DFT results

Calculations on cubic BiGa₈As₇(331) (F4̄3m) with DFT (r2SCAN) yield a surface energy of 0.78 J/m2.

Calculations on Hg2ZnTeSe2 (Cmc21) with r2SCAN+rVV10 yield a density of 7.32 g/cm³, an energy above competing phases of 54 meV/atom and a cohesive energy of 2.21 eV/atom.

With G0W0 with spin-orbit coupling, we obtain for Ge4Te3S (P2/c) a calculated band gap of 0.64 eV.

Calculations on orthorhombic TaSc₃N₄ (Cmmm) with r2SCAN+DMFT at 600 K yield a magnetic ions' share of the states at the poorer edge of the gap by DMFT, taken as 0 if there is no gap or a wide band sets it of 0.00 %.

With DFT (r2SCAN), we obtain for tetragonal Rh₂BaGe₂ (I4/mmm) a magnetic moment of 0.00 μB/atom.

With DFT (r2SCAN), we obtain for rhombohedral CrIn₃O₆ (R3̄) a volume of 12.2 Å³/atom.

With r2SCAN+U, we obtain for CrVO4-type VPO4 (Cmcm) a calculated band gap of 1.50 eV.

Calculations on orthorhombic VZr₂C₃ (Immm) with DFT (r2SCAN) yield a magnetic moment of 0.00 μB/atom.

Calculations on rhombohedral Co₃MnSi₄(21̄1̄3) (R3) with DFT (r2SCAN) yield a surface energy of 2.07 J/m2.

Calculations on hexagonal Al₁₃La₁₆ (P6̄2m) with DFT (r2SCAN) yield a density of 5.21 g/cm³, an energy above competing phases of 5 meV/atom, a cohesive energy of 4.20 eV/atom and a states at Fermi level of 0.71 per eV per atom.

Calculations on tetragonal SnAuCu (I4/mmm) with r2SCAN+rVV10 yield a volume of 17.8 Å³/atom.

Calculations on Rb2Ca(TeO3)2 (R-3m) with hybrid DFT (HSE06) yield a calculated band gap of 4.95 eV.